bare molybdenum(110) versus amorphous SiO$_{2}$, OH coverage 4.1 nm⁻², initial uptake of Mo(C6H6)2 after the inhibitor (dimethylamino)trimethylsilane (100 Pa; a full layer wherever it stays), precursor supplied at 10 Pa by transition-state theory on rev-vdW-DF2//r2SCAN+rVV10 (no better than guessing on published processes) (remark: this method missed its lab check on sticking probabilities; first steps on ideal surfaces, not a film's selectivity; one patch of a glass that a learned potential made; the limits are for a further step that takes 1 s or no time; the slab has a lower form; this approach missed its lab check on selectivity; uptake on Mo(110) is rough; uptake on SiO2 is rough) -> log10 uptake-rate ratio, Mo(110) over SiO$_{2}$, at 150 °C (lower bound) 30.2, log10 uptake-rate ratio, Mo(110) over SiO$_{2}$, at 250 °C (lower bound) 24.3, maximum log10 ratio of uptake rates, Mo(110) over SiO$_{2}$, at 150 °C (upper bound) 31.4, maximum log10 ratio of uptake rates, Mo(110) over SiO$_{2}$, at 250 °C (upper bound) 27.9